compound; symmetry; functional; remark; highest phonon wavenumber at q = 0 (without LO–TO splitting) [cm-1]
RuIr5 intermetallic; Cmmm; DFT (PBEsol); without LO-TO splitting; 226